DFT results

At the PET-OMat-S (machine-learned potential) level, tetragonal Pt8Ga [I4/mmm] shows a lowest optical phonon at the zone centre (negative if imaginary) of 80.29 cm⁻¹. According to DFT-PBEsol, hexagonal CdTi4SnC2 [P-6m2] has a lowest optical phonon at the zone centre (negative if imaginary) of 68.11 cm⁻¹, a resistivity from phonons at 300 K (in the basal plane) of 11.80 μΩ cm, a resistivity from phonons at 300 K (along c) of 83.49 μΩ cm, an electron-phonon coupling constant λ of 0.169 and an electrons' mean free path at 300 K of 11.89 nm. According to PET-OMAD-S (machine-learned potential), orthorhombic La2InSi2 [Immm] has a lowest optical phonon at the zone centre (negative if imaginary) of 72.74 cm⁻¹. According to PET-OMat-S+D3(BJ) (machine-learned potential), triclinic AuGaTe2 [P1] (+1% (001) biaxial strain, out-of-plane dimension fixed) has a lowest optical phonon at the zone centre (negative if imaginary) of 26.85 cm⁻¹.